First-principles data

With LDA (VWN), we obtain for the (001) facet of MnFeO2 (I41/amd) (d_slab = 8.9 Å) a density of states N(E) averaged over approximately E_F ± 0.2 eV of 0.682 states/eV per atom, a degree of spin polarisation around E_F of -41.72 % and a highest spin magnetic moment among all atomic sites of 4.116 μ_B.

Calculations on CuAu-type MgIn with DFT (PBEsol) yield a density of states N(E) averaged over approximately E_F ± 0.2 eV of 0.414 states/eV per atom and an average electron speed at the Fermi level of 12.61 10⁵ m/s.

With DFT (r2SCAN), we obtain for the (101) facet of cobalt distannide (I4/mcm) (d_slab = 10.2 Å) a density of states N(E) averaged over approximately E_F ± 0.2 eV of 0.682 states/eV per atom.

Calculations on the (100) facet of FeNi2 (I4/mmm) (d_slab = 5.0 Å) with DFT (PBE) yield a density of states N(E) averaged over approximately E_F ± 0.2 eV of 1.353 states/eV per atom, a degree of spin polarisation around E_F of -72.95 % and a highest spin magnetic moment among all atomic sites of 2.904 μ_B.

With DFT (r2SCAN), we obtain for the (001) facet of Zr2AlN3 (I4/mmm) (d_slab = 20.0 Å) a density of states N(E) averaged over approximately E_F ± 0.2 eV of 0.276 states/eV per atom.

With DFT (PBE), we obtain for the (100) surface of Cr2PAs (Pmn21) (4.7 Å film) (remark: doubtful) a density of states N(E) averaged over approximately E_F ± 0.2 eV of 0.513 states/eV per atom.

Calculations on the (11-20) facet of ordered In0.5Ga0.5Te (R-3m) (d_slab = 6.3 Å) with RPBE yield a density of states N(E) averaged over approximately E_F ± 0.2 eV of 0.274 states/eV per atom.

With rev-vdW-DF2, we obtain for Janus PtSSe (P3m1) (remark: doubtful) a density of states N(E) averaged over approximately E_F ± 0.2 eV of 0.115 states/eV per atom.

Calculations on ZnSiCS (R3m) with PBE+D3(BJ) yield a density of states N(E) averaged over approximately E_F ± 0.2 eV of 0.222 states/eV per atom and an average electron speed at the Fermi level of 3.372 10⁵ m/s.

Calculations on L12 Co3Pt with DFT (PBEsol) yield a density of states N(E) averaged over approximately E_F ± 0.2 eV of 1.214 states/eV per atom, an average electron speed at the Fermi level of 3.293 10⁵ m/s, a degree of spin polarisation around E_F of -63.70 % and a highest spin magnetic moment among all atomic sites of 1.728 μ_B.

With AM05, we obtain for the (100) surface of PtCu5 (C2/m) (15.7 Å film) a density of states N(E) averaged over approximately E_F ± 0.2 eV of 0.337 states/eV per atom.

Calculations on B2 TiCo (Pm-3m) with DFT (r2SCAN) yield a density of states N(E) averaged over approximately E_F ± 0.2 eV of 0.603 states/eV per atom, an average electron speed at the Fermi level of 4.201 10⁵ m/s, a degree of spin polarisation around E_F of 64.73 % and a highest spin magnetic moment among all atomic sites of 1.352 μ_B.

Calculations on the (11-20) facet of NiHI (P63/mmc) (d_slab = 6.6 Å) with DFT (PBE) (remark: doubtful) yield a density of states N(E) averaged over approximately E_F ± 0.2 eV of 0.442 states/eV per atom.

Calculations on PtPdS4 (P2/m) with optB88-vdW yield a density of states N(E) averaged over approximately E_F ± 0.2 eV of 0.212 states/eV per atom.

Calculations on a thin film exposing the (010) face of ordered CaSn0.5Ge0.5 (slab thickness of about 9 Å, indexed in the ordered cell, Ca atoms nearest the surface replaced with Ba) with DFT (r2SCAN) yield a density of states N(E) averaged over approximately E_F ± 0.2 eV of 0.545 states/eV per atom.

Calculations on the (11-20) facet of TlIn (R-3m) (d_slab = 8.7 Å) with DFT (PBE) yield a density of states N(E) averaged over approximately E_F ± 0.2 eV of 0.569 states/eV per atom.